DFT results

α-AlF3(01-12) with a single AlF3 ad-unit, reaction Al* + F* + Al(CH3)3(g) → Al(CH3)* + AlF(CH3)2(g) at the added Al atom (originally bonded to 5 F), surface area of 1.92 nm² per cell by rev-vdW-DF2//r2SCAN+rVV10 (remark: not checked against measurements) -> reaction energy of the ligand's uptake -0.37 eV
fluorinated α-Al2O3(0001), with 10.2 F per nm², reaction Al* + F* + Sn(acac)2(g) → Al(acac)* + SnF(acac)(g) at a top Al atom (originally bonded to 3 F and 3 O), in a rebuilt form of the surface, 1.37 nm² cell by r2SCAN+rVV10 (remark: not checked against measurements; the starting site has a lower form; the surface has many rebuilt forms, and lower ones may exist) -> reaction energy of the ligand's uptake -1.88 eV
bare bixbyite In2O3(111), reaction In* + HCOOH(g) → In(HCOO)* + H* (on O) at a top In atom (originally bonded to 5 O), 1.78 nm² cell by HSE06-D3(BJ)//r2SCAN+rVV10 (remark: not checked against measurements; a state may be metastable) -> reaction energy of the ligand's uptake -2.19 eV
chlorinated m-HfO2(-111) with 9.2 Cl/nm², reaction Hf* + NMe3(g) → Hf(NMe3)* at a top Hf atom (originally bonded to 4 O and 3 Cl), surface area of 1.31 nm² per cell by ωB97M-V//r2SCAN+rVV10 (remark: not checked against measurements; includes the strain of a crowded layer; may include a rearrangement of the surface) -> reaction energy of the ligand's uptake -1.35 eV
fluorinated monoclinic HfO2(-111), with 18.3 F per nm², reaction HfBr2* + F* + SiBr4(g) → HfBr3* + SiFBr3(g) at a top Hf atom (originally bonded to already come out onto the surface, 6.3 Å from its site, and has 6 F), in a rebuilt form of the surface, 1.31 nm² cell by ωB97M-V//r2SCAN+rVV10 (remark: not checked against measurements; the surface has many rebuilt forms, and lower ones may exist; the surface is metastable, as it has a lower form) -> reaction energy of the ligand's uptake -0.27 eV
ZrF4(100) in the β phase, reaction ZrBr2* + F* + SiBr4(g) → ZrBr3* + SiFBr3(g) at a top Zr atom (originally bonded to 6 F), surface area of 1.54 nm² per cell by rev-vdW-DF2//r2SCAN+rVV10 (remark: not checked against measurements; a state may be metastable) -> reaction energy of the ligand's uptake 0.18 eV
fluorinated β-phase Ga2O3(010) with 11.6 F per square nanometre, reaction Ga* + F* + H(Me2amd)(g) → Ga(Me2amd)* + HF(g) (Me2amd = N,N'-dimethylacetamidinate) at a top Ga atom (originally bonded to 3 F and 2 O), surface area of 1.37 nm² per cell by rev-vdW-DF2//r2SCAN+rVV10 (remark: not checked against measurements; the surface is metastable, as it has a lower form) -> reaction energy of the ligand's uptake -1.26 eV
HfF4 in amorphous form, reaction Hf(CO)* + CO(g) → Hf(CO)2* at a top Hf atom (originally bonded to 6 F), surface area of 1.39 nm² per cell by ωB97M-V//r2SCAN+rVV10 (remark: not checked against measurements; a state may be metastable; one site of one small amorphous model) -> reaction energy of the ligand's uptake -0.05 eV
ZrF4(-111) in the β phase, reaction Zr* + F* + H(Me2amd)(g) → Zr(Me2amd)* + HF(g) (Me2amd = N,N'-dimethylacetamidinate) at a top Zr atom (originally bonded to 6 F), surface area of 1.80 nm² per cell by r2SCAN+rVV10 (remark: not checked against measurements) -> reaction energy of the ligand's uptake -0.19 eV
GaF3(01-12) slab with one more GaF3 unit, reaction Ga(acac)2* + F* + Sn(acac)2(g) → Ga(acac)3* + SnF(acac)(g) at the added Ga atom (originally bonded to 6 F), surface area of 2.01 nm² per cell by r2SCAN+rVV10 (remark: not checked against measurements; a state may be metastable; crowded by its periodic images) -> reaction energy of the ligand's uptake 0.20 eV
NiCl2(10-14), reaction Ni* + Cl* + CH3SH(g) → Ni(SCH3)* + HCl(g) at a top Ni atom (originally bonded to 5 Cl), 1.44 nm² cell by rev-vdW-DF2//r2SCAN+rVV10 (remark: not checked against measurements) -> reaction energy of the ligand's uptake -0.15 eV
ZnF2 (110) surface, reaction Zn(CH3)* + F* + Al(CH3)3(g) → Zn(CH3)2* + AlF(CH3)2(g) at a top Zn atom (originally bonded to 5 F), surface area of 1.65 nm² per cell by ωB97M-V//r2SCAN+rVV10 (remark: not checked against measurements; a state may be metastable) -> reaction energy of the ligand's uptake 0.70 eV
SnF4 (001) surface, reaction Sn(SCH3)2* + F* + CH3SH(g) → Sn(SCH3)3* + HF(g) at a top Sn atom (originally bonded to 6 F), surface area of 1.65 nm² per cell by rev-vdW-DF2//r2SCAN+rVV10 (remark: not checked against measurements; a state may be metastable) -> reaction energy of the ligand's uptake -0.06 eV
InF3 (01-12) surface, reaction In* + F* + Si(CH3)3(OCH3)(g) → In(OCH3)* + SiF(CH3)3(g) at a top In atom (originally bonded to 6 F), surface area of 1.17 nm² per cell by HSE06-D3(BJ)//r2SCAN+rVV10 (remark: not checked against measurements) -> reaction energy of the ligand's uptake -0.42 eV
fluorinated monoclinic ZrO2(-111), with 18.0 F per nm², reaction Zr* + F* + Hhfac(g) → Zr(hfac)* + HF(g) at a top Zr atom (originally bonded to already come out onto the surface, 6.4 Å from its site, and has 6 F), in a rebuilt form of the surface, 1.33 nm² cell by RPBE//r2SCAN+rVV10 (remark: not checked against measurements; the surface has many rebuilt forms, and lower ones may exist; the surface is metastable, as it has a lower form) -> reaction energy of the ligand's uptake 1.23 eV